Simulation summary

1. Mn3ReO6 (P21/c), (010) surface, 7.8 Å film: r²SCAN (remark: not the ground state; doubtful) surface energy 0.95 J/m²
2. trigonal Sr2CN2F2(11-20) surface (P-3m1), 8.0 Å thick film: optB88-vdW (remark: doubtful: it includes the strain energy of another functional's geometry) surface energy 0.74 J/m²
3. orthorhombic ZrMoGe (zirconium molybdenum germanide) (Pnma), (100) surface plane, 7.0 Å thick film: HSE (remark: doubtful: it includes the strain energy of another functional's geometry) surface energy 2.88 J/m²
4. Co2SnGe (P21/c), (010) surface, 9.4 Å film: r²SCAN surface energy 1.57 J/m²
5. tetragonal Ir8Pt intermetallic (I4/mmm), (100) surface plane, 12.2 Å thick film: HSE (remark: doubtful: it includes the strain energy of another functional's geometry) surface energy 3.30 J/m²
6. tetragonal CuAuSn intermetallic (I4/mmm), (100) surface plane, 8.2 Å thick film: HSE03 (remark: doubtful: it includes the strain energy of another functional's geometry) surface energy 0.81 J/m²
7. Cd5S2Se3 (C2), (100) surface, 18.9 Å film: r2SCAN+rVV10 surface energy 0.85 J/m²
8. orthorhombic Co6Ni3Cu intermetallic (Amm2), (010) surface plane, 12.3 Å thick film: HSEsol (remark: doubtful: it includes the strain energy of another functional's geometry) surface energy 2.29 J/m²
9. Pt5Cu (C2/m), (110) surface, 10.7 Å film: r2SCAN+SOC (remark: doubtful: it includes the strain energy of another functional's geometry) surface energy 1.95 J/m²
10. RhPdGa (I4mm), (110) surface, 12.3 Å film: r²SCAN surface energy 1.57 J/m²
11. hexagonal TiRh3 intermetallic (P6_3/mmc), (10-10) surface plane, 9.4 Å thick film: HSE (remark: doubtful: it includes the strain energy of another functional's geometry) surface energy 2.49 J/m²
12. orthorhombic YSc2Cu intermetallic (Cmcm), (110) surface plane, 4.2 Å thick film: mBEEF (remark: doubtful: it includes the strain energy of another functional's geometry) surface energy 1.27 J/m²
13. tetragonal Cs3TaO4 (cesium tantalum oxide) (I-42m), (100) surface plane, 15.3 Å thick film: r²SCAN surface energy 0.29 J/m²
14. tetragonal Ti4NbN4 (titanium niobium nitride) (I4/m), (100) surface plane, 13.3 Å thick film: PET-OMat-S (machine-learned potential) surface energy 2.20 J/m²
15. Na3GaI4 (I4/mmm), (100) surface, 9.6 Å film: GGA-PBEsol surface energy 0.12 J/m²
16. trigonal IrCo intermetallic (P-3m1), (10-10) surface plane, 6.9 Å thick film: r²SCAN (remark: doubtful: it includes the strain energy of another functional's geometry) surface energy 2.31 J/m²
17. tetragonal LaCoGeN(100) surface (P4/nmm), 7.6 Å thick film: r²SCAN surface energy 1.54 J/m²
18. Au4In2Sb (R-3m), (10-11) surface, 6.2 Å film: r²SCAN surface energy 0.52 J/m²
19. tetragonal CuInSn intermetallic (P4/nmm), (100) surface plane, 9.0 Å thick film: GGA-PBEsol surface energy 0.67 J/m²
20. tetragonal Ti5Ru4Al intermetallic (P4/mmm), (101) surface plane, 12.0 Å thick film: r²SCAN surface energy 2.74 J/m²
21. cubic ordered Ba0.5Sr0.5(110) surface (Fd-3m), 10.1 Å thick film: MACE-MPA-0 (machine-learned potential) surface energy 0.26 J/m²
22. Sc2Rh6B (Fm-3m), (111) surface, 9.1 Å film: MACE-MPA-0 (machine-learned potential) surface energy 1.99 J/m²
23. monoclinic In4Bi intermetallic (C2/m), (001) surface plane, 16.5 Å thick film: HSE (remark: doubtful: it includes the strain energy of another functional's geometry) surface energy 0.37 J/m²
24. monoclinic ordered NiGe0.5Si0.5(001) surface (P2_1/m), 17.0 Å thick film: GGA-PBEsol surface energy 1.64 J/m²
25. hexagonal TiNbMo2N4 (titanium niobium molybdenum nitride) (P-6m2), (11-20) surface plane, 4.3 Å thick film: HSE (remark: doubtful: it includes the strain energy of another functional's geometry) surface energy 2.82 J/m²
26. Y4SeS2 (R-3m), (11-20) surface, 5.8 Å film: HSE (remark: doubtful: it includes the strain energy of another functional's geometry) surface energy 1.04 J/m²
27. tetragonal CaZnGa3 intermetallic (I4mm), (100) surface plane, 6.2 Å thick film: GGA-PBEsol surface energy 0.95 J/m²
28. tetragonal Ag3Te2 (silver telluride) (P-42_1m), (001) surface plane, 10.2 Å thick film: BEEF-vdW (remark: doubtful: it includes the strain energy of another functional's geometry) surface energy 0.24 J/m²
29. tetragonal Zr2AuGe2 (zirconium gold germanide) (P4/mbm), (100) surface plane, 10.2 Å thick film: MS1 (remark: doubtful: it includes the strain energy of another functional's geometry) surface energy 1.66 J/m²
30. tetragonal TlHBr2(100) surface (I4/mcm), 11.0 Å thick film: r²SCAN surface energy 0.12 J/m²
31. hexagonal W2Fe3Si (tungsten iron silicide) (P6_3/mmc), (10-10) surface plane, 8.1 Å thick film: GGA-PBEsol surface energy 3.57 J/m²
32. monoclinic YMoN3 (yttrium molybdenum nitride) (P2_1/m), (110) surface plane, 8.9 Å thick film: PET-MAD-S 1.6 (machine-learned potential) surface energy 0.96 J/m²